First-principles data

formula  symmetry  system  theory  result
BiInSe  Pnma, #62  -  r2SCAN+rVV10  hull distance 0.0 meV atom⁻¹; atomization energy per atom 3.08 eV/atom; ρ 7.27 g/cm³; formation enthalpy with spin-orbit coupling -0.438 eV/atom
WMo2Al  Ama2  (011) surface, ending in Mo over WMoAl  DFT (r2SCAN)  workfunction 4.1 eV